β-arsenic telluride, Pd substituting for Te (3-fold site), 1/21 substitution
functional: GGA-PBEsol
remark: doubtful: it includes the strain energy of another functional's geometry
substitution energy: 0.64 eV

Mg₂AgGaS₄ [Fmm2]
functional: PET-OMat-S (machine-learned potential)
volume: 22.6 Å³/atom

HfTaGe [I4/mmm], (0 0 1)-oriented surface, slab thickness = 14.6 Å
functional: GGA-PBEsol
surface energy: 1.96 J/m2

Zr₄CuSe₄S₄ [F4̄3m], (0 0 1)-oriented surface, slab thickness = 10.4 Å
functional: DFT-LDA
work function: 4.93 eV

Sr2MgSb2 [Cmc21], (100) surface, 7.1 Å film
functional: r2SCAN meta-GGA
electron affinity: 3.25 eV

BaLaTi₂O₆ [P4/mmm], Sr substituting for Ba, 1/4 substitution
functional: HSE06 hybrid DFT
density of states within about 0.4 eV of the Fermi level: 0.220 states/eV per atom

Ba₂TaAs₃ [Cmcm], (1 0 0)-oriented surface, slab thickness = 12.8 Å
functional: r2SCAN meta-GGA
work function: 2.01 eV

WAl₅ [P6₃22], Mo substituting for W, 1/6 substitution
functional: GGA-PBEsol
substitution energy: -0.49 eV

half-Heusler TiPtGe, Cr substituting for Ge, 1/8 substitution
functional: r2SCAN meta-GGA
substitution energy: 3.08 eV

TiCoAl [Cmcm], (1 0 0)-oriented surface, slab thickness = 7.7 Å
functional: GGA-PBEsol
density of states within about 0.2 eV of the Fermi level: 0.619 states/eV per atom

Au2ClF3 [C2]
functional: rVV10
density of states within about 0.4 eV of the Fermi level: 0.421 states/eV per atom
shear modulus (Hill average): 7.05 GPa
Young's modulus (Hill average): 19.89 GPa
energy of mixing from AuF2 and AuCl2 in the Cmce structure: -4.379 meV/atom
Poisson's ratio (Hill average): 0.411

GdIr2Si2 [I4/mmm]
functional: PBEsol+SOC
remark: not the ground state
net magnetic moment: 1.40 μB/atom

Al₂AsBi [I4̄2d], neutral Al-site vacancy, 32-atom supercell
functional: DFT-LDA
calculated widest gap near the Fermi level: 0.457 eV
calculated gap between filled and empty levels: 0.000 eV

silver tetrachloroaurate [C2/c], ultrathin sheet, 1L
functional: PET-MAD-S 1.6+D3(BJ) (machine-learned potential)
cleavage energy: 0.25 J/m2

YCu₄P₂ [P4₂/mnm], (0 0 1)-oriented surface, slab thickness = 9.4 Å
functional: HSE06 hybrid DFT
work function: 3.79 eV

Mn₈N [Fm3̄m]
functional: GGA-PBEsol
remark: doubtful
elastic constant C44: 183.4 GPa
largest spin moment on one atom: 2.060 μB
Poisson's ratio (Hill average): 0.257
longitudinal speed of sound in a polycrystal: 7.069 km/s
transverse speed of sound in a polycrystal: 4.043 km/s
elastic Debye temperature: 619.0 K

TiCo6Si6 [P6/mmm]
functional: MACE-MPA-0 (machine-learned potential)
remark: without LO-TO splitting
highest zone-center phonon frequency: 453 cm-1

Ni₃AgCu₂Al₈ [Pm]
functional: DFT-LDA
density of states within about 0.4 eV of the Fermi level: 0.393 states/eV per atom

HfNb₂WN₄ [P6̄m2], neutral W-site vacancy, vs. pure elements, 32 atoms/cell
functional: HSE06 hybrid DFT
remark: doubtful: it includes the strain energy of another functional's geometry
formation energy: -0.95 eV

CsNa₂F₃ [Immm], (0 1 0)-oriented surface, slab thickness = 11.4 Å
functional: WC
ionization energy: 6.00 eV

Mg₂AgGeTe₄ [I4̄2m], Sb substituting for Ge, 1/5 substitution
functional: r2SCAN+SOC
remark: doubtful: it includes the strain energy of another functional's geometry
substitution energy: 0.15 eV

Fe₂Pt₅Pd₅ [C2/m], Zn substituting for Pd (next to 2 Fe, 4 Pd and 6 Pt), 1/15 substitution
functional: DFT-LDA
density of states within about 0.4 eV of the Fermi level: 0.956 states/eV per atom
spin polarisation near the Fermi level: -13.56 %
net spin moment of the cell: 25.51 μB
largest spin moment on one atom: 3.200 μB

WMo₃CrC₅ [Amm2]
functional: r2SCAN meta-GGA
density of states within about 0.4 eV of the Fermi level: 0.227 states/eV per atom

Ti5Mo5Ge3Si3 [Cm], neutral Mo-on-Ti antisite (next to 3 Ge, 1 Mo and 2 Si), 32-atom cell, from the pure elements
functional: GGA-PBEsol
formation energy: 1.22 eV